First-principles data

- RuHfInO₆ (space group P4₂nm): r2SCAN meta-GGA spacing between the uppermost valence band and the next one of like spin 0.01 eV
- Au₄ZrSc₅ (space group P4/mmm): r2SCAN meta-GGA volume-normalised absorption cross-section of a small spherical particle in water over 400–700 nm 26 μm²/μm³, volume-normalised absorption cross-section of a small spherical particle in water over 700–1350 nm 6.8 μm²/μm³
- difluorobenzene (space group P2₁/c): r²SCAN+rVV10 C 2p PDOS per atom integrated over occupied states 2.7, occupied C 2p band center relative to the valence band maximum -4.76 eV, H 1s PDOS per atom integrated over occupied states 0.7, occupied H 1s band center relative to the valence band maximum -5.82 eV, F 2p PDOS per atom integrated over occupied states 5.3, occupied F 2p band center relative to the valence band maximum -5.66 eV
- Ga₃TlI₄ (space group Cmmm): r²SCAN+rVV10 DOS effective mass m_d* of the conduction band 0.43 mₑ, effective conduction band density of states (300 K) 7.2e+18 cm^-3, E_CB2 − E_CB1 0.02 eV, effective hole mass 0.29 mₑ, DOS effective mass m*_DOS (holes) 0.34 mₑ, 300 K effective density of valence-band states N_V 5.1e+18 cm^-3